At the HSE06 level, the (101̄0) Y₃Ni₂CuAl₃ surface (space group P6̄2m, No. 189) (18.1 Å slab) (remark: doubtful: it includes the strain energy of another functional's geometry) shows an E_surf of 1.59 J m⁻².
At the PBEsol level, NaBaSrO₆I (space group F4̄3m, No. 216) (remark: doubtful) shows a mean NN distance of 2.150 Å.
According to r2SCAN, Mo substituting for Cr (next to 8 Au and 4 Cr) in Cr3Au5 (space group Cmmm) (1 in 12) (remark: not the ground state; doubtful) has a unit-cell edge length a of 7.786 Å, a unit cell dimension b of 8.350 Å, a lattice parameter c of 4.184 Å, an average bond length at the dopant site (12 nearest neighbors) of 2.862 Å and a per-atom volume change ΔV/V0 of -0.378 %.
According to PBEsol, V2Pd9Bi (space group P4/mmm) has a density of states within about 0.4 eV of the Fermi energy of 0.910 states/eV per atom, an electron spin polarization in an energy window around EF of 53.90 % and a max. atomic spin moment ms of 1.231 μB.
At the AM05 level, a tungsten-on-vanadium substitution (site 2 of 8) in V₂IrCoGe₂ (space group Pm, No. 6) (1 out of 16) (remark: doubtful: it includes the strain energy of another functional's geometry) shows an energy of substitution of 1.07 eV.
According to PBEsol, Mn₃Co₃Ni₄ (space group P4mm, No. 99) has a unit-cell edge length a of 2.429 Å and a lattice parameter c of 17.67 Å.
According to LDA, the (001) V₁₁Mo surface (space group Immm, No. 71) (19.0 Å slab) (remark: doubtful: it includes the strain energy of another functional's geometry) has an E_surf of 2.90 J m⁻².
At the vdW-DF3-opt2 level, a magnesium-on-aluminum substitution in P-Ti₃AlC (1 out of 8) (remark: doubtful: it includes the strain energy of another functional's geometry) shows an energy of substitution of 1.17 eV.
At the HSE06 level, ZnIn₂SeS₃ (space group Cm, No. 8) shows a me* of 0.19 m₀.
At the r2SCAN+rVV10 level, the (112̄0) AuCoO₂ surface (space group R3̄m, No. 166) (10.0 Å slab) shows a magnetic moment of 0.28 μB per atom.
According to HSE06, a neutral fluorine vacancy defect (site 2 of 6) in CsSnGaF₆ (space group P1, No. 1) (27 atoms per supercell, pure elements as reference) (remark: doubtful: it includes the strain energy of another functional's geometry) has an E_f of 5.28 eV.
At the PBEsol level, La5CoAu2 (space group Pbam) shows a cell volume per atom of 27.6 Å^3/atom.
At the PBEsol level, a neutral As vacancy (site 3 of 4) in In5Al2As7 (space group I-4m2) (28-atom cell) (remark: doubtful) shows a net magnetic moment of the simulation cell (spin only) of 0.407 μB and a max. atomic spin moment ms of 0.039 μB.
At the PBEsol level, a neutral N vacancy (site 3 of 3) in WMo5N3 (space group P3m1) (36-atom cell, from the pure elements) shows an E_f of 1.45 eV.
At the r2SCAN level, a neutral aluminum vacancy defect (site 2 of 10) in AgAl₅ (space group P3m1, No. 156) (supercell size: 48 atoms) shows an average outward breathing displacement of the defect's nearest neighbours of -0.041 Å and a largest atomic shift in the host crystal of 0.181 Å.
According to HSE06, neutral copper at an interstitial site in KB₂SbO₆ (space group R3̄, No. 148) (supercell size: 40 atoms) (remark: doubtful) has a net magnetic moment of the simulation cell (spin only) of 0.000 μB and a max. atomic spin moment ms of 0.000 μB.
At the SevenNet-0 (machine-learned potential) level, CoPS (space group Pca21) shows a heat of formation of -0.54 eV atom⁻¹.
According to HSE06, a cadmium-on-aluminum substitution (next to 6 Al, 4 Ni and 4 Ru) in RuRhNiAl₃ (space group P4mm, No. 99) (1 out of 12) has a density of states within about 0.4 eV of the Fermi energy of 0.213 states/eV per atom.
According to PBEsol, La₄SbSe₂S (space group Imma, No. 74) has a min. optical phonon freq. at Γ (imag. as negative) of 63.34 1/cm.
At the rVV10 level, a silicon-on-mercury substitution in alpha-HgS (1 out of 12) shows an energy of substitution of 0.82 eV.
According to SOGGA, the (100) CoPtPdNi surface (space group I4̄m2, No. 119) (3.8 Å slab) (remark: doubtful: it includes the strain energy of another functional's geometry) has an E_surf of 2.41 J m⁻².
According to LDA, a sheet of TeSe2 (space group C2/m) (4 layers) has an electron affinity χ of 4.52 eV.
At the HSE06 level, the (111) Tl₂PtCl₆ surface (space group Fm3̄m, No. 225) (11.2 Å slab) shows an ionization potential of 7.63 eV.
At the r2SCAN level, a neutral silicon vacancy defect (next to 4 Nb, 5 Si and 1 W) in Nb₂WMoSi₈ (space group Cmm2, No. 35) (supercell size: 36 atoms) shows a density of states within about 0.4 eV of the Fermi energy of 0.329 states/eV per atom.